W4S5Se3 (space group Pm), Pm order with 54% unlike pairs | GFN1-xTB (tight binding) | energy relative to the Pm order with 25% unlike pairs -3.135 meV/atom